Calculated properties

crystal & space group & case & method & remark & result \\
\hline
wurtzite aluminum nitride & No. 186 & $\mathrm{Sb_{N}}$ defect, charge +2, spin 1, about Cs symmetry, nucleus: N with 4 Al at 1.87 to 1.91 Å, 2.99 Å from the atom with the most spin, mean of 2 alike & PBEsol on HSE06 geometries & - & ¹⁴N isotropic hyperfine coupling constant 7.64 MHz; ¹⁴N dipolar HFCC A$_{dip}$ (A∥ = A$_{iso}$ + 2A_dip) 2.98 MHz; ¹⁴N nuclear quadrupole coupling constant -0.39 MHz; net unpaired spin inside the atomic Voronoi polyhedron 0.121 electrons \\
h-boron nitride & - & $\mathrm{O_{N}}$–$\mathrm{H_{i}}$ pair, at the measured lattice, charge +1, spin 1/2, about Cs symmetry, nucleus: N with 3 B at 1.44 to 1.46 Å, 2.16 Å from the atom with the most spin, mean of 2 alike & r2SCAN on HSE06 geometries & in a test radical the isotropic part was over 25% off the all-electron value & ¹⁴N isotropic hyperfine coupling constant 15.6 MHz; ¹⁴N dipolar HFCC A$_{dip}$ (A∥ = A$_{iso}$ + 2A_dip) 7.80 MHz \\
α-gallium nitride & - & $\mathrm{Pd_{Ga}}$ defect, charge -1, spin 1, about Cs symmetry, nucleus: N with 3 Ga at 1.87 to 1.91 Å and 1 Pd at 2.15 Å, 2.15 Å from the atom with the most spin, mean of 2 alike & PBEsol on HSE06 geometries & - & ¹⁴N isotropic hyperfine coupling constant 3.42 MHz; ¹⁴N dipolar HFCC A$_{dip}$ (A∥ = A$_{iso}$ + 2A_dip) 2.32 MHz; ¹⁴N nuclear quadrupole coupling constant -0.84 MHz; net unpaired spin inside the atomic Voronoi polyhedron 0.129 electrons \\
c-indium oxide & - & $\mathrm{N_{O}}$–$\mathrm{Ti_{In}}$ pair, charge +1, spin 1/2, on the In site with 6 O at a mean 2.19 Å, about C1 symmetry, nucleus: N with 1 Ti at 2.02 Å and 3 In at 2.21 to 2.50 Å, part of the defect and with the most spin & DD-PBE0 on HSE06 geometries & this charge is never the stable one & ¹⁴N isotropic hyperfine coupling constant 22.3 MHz; ¹⁴N dipolar HFCC A$_{dip}$ (A∥ = A$_{iso}$ + 2A_dip) 35.9 MHz; ¹⁴N nuclear quadrupole coupling constant 4.96 MHz; net unpaired spin inside the atomic Voronoi polyhedron 0.818 electrons \\
diamond (carbon) & - & $\mathrm{N_{C}}$–$\mathrm{O_{C}}$ pair, charge 0, spin 1/2, about Cs symmetry, nucleus: N with 3 C at 1.44 to 1.46 Å, part of the defect, 2.98 Å from the atom with the most spin & PBEsol on HSE06 geometries & - & ¹⁴N isotropic hyperfine coupling constant 5.22 MHz; ¹⁴N dipolar HFCC A$_{dip}$ (A∥ = A$_{iso}$ + 2A_dip) 0.61 MHz; ¹⁴N nuclear quadrupole coupling constant -7.55 MHz; net unpaired spin inside the atomic Voronoi polyhedron 0.009 electrons \\
β-silicon nitride & No. 176 & $\mathrm{Os_{Si}}$ defect, charge -1, spin 1/2, about Cs symmetry, nucleus: N with 2 Si at 1.67 Å and 1 Os at 1.89 Å, 1.89 Å from the atom with the most spin & r2SCAN on HSE06 geometries & in a test radical the isotropic part was over 25% off the all-electron value & ¹⁴N isotropic hyperfine coupling constant 9.08 MHz; ¹⁴N dipolar HFCC A$_{dip}$ (A∥ = A$_{iso}$ + 2A_dip) 3.31 MHz \\
sinoite (disilicon dinitride oxide) & - & $\mathrm{N_{O}}$–$\mathrm{O_{N}}$ pair, charge +1, spin 1/2, about C1 symmetry, nucleus: N with 3 Si at 1.70 to 1.74 Å, 2.68 Å from the atom with the most spin & HSE06 & - & ¹⁴N isotropic hyperfine coupling constant 8.11 MHz; ¹⁴N dipolar HFCC A$_{dip}$ (A∥ = A$_{iso}$ + 2A_dip) 3.11 MHz; ¹⁴N nuclear quadrupole coupling constant -2.08 MHz; η$_Q$ 0.11; net unpaired spin inside the atomic Voronoi polyhedron 0.053 electrons; local s-channel spin population (PAW-sphere projection) 0.003 electrons \\
hexagonal La2O3 & P-3m1 & N on O's site next to interstitial H, charge -1, spin 1/2, on the O site with 6 La at a mean 2.73 Å, about C3v symmetry, nucleus: N with 1 H at 1.05 Å and 6 La at 2.67 to 2.83 Å, part of the defect, 1.05 Å from the atom with the most spin & PBEsol on HSE06 geometries & this charge is never the stable one & ¹⁴N isotropic hyperfine coupling constant 2.82 MHz; ¹⁴N dipolar HFCC A$_{dip}$ (A∥ = A$_{iso}$ + 2A_dip) 1.56 MHz; ¹⁴N nuclear quadrupole coupling constant 2.69 MHz; net unpaired spin inside the atomic Voronoi polyhedron 0.048 electrons \\